* ZrOsSi [P-62m]: DFT (r2SCAN) energy of formation -0.9 eV/atom
* TaMnAl [#63]: DFT (r2SCAN) energy of formation -0.3 eV/atom